First-principles data

Formula, Symmetry, Theory, First-step mass uptake from ice [%]
Ti8O13, R-3, r2SCAN, 1.1